Crystal, Case, Theory, Remark, Transition state energy E_TS (referenced to the free gas and pristine glass) [eV]
amorphous SiO2, "reaction Si-O + CH3OH → Si-OCH3 + H-O of one molecule with one Si-O bond, lowest found in a search over such bonds", r²SCAN on r²SCAN+rVV10 geometries, "barely checked against measurements; a learned potential made the glass; probably about 0.2 eV too low, to judge by coupled cluster on molecules", 0.52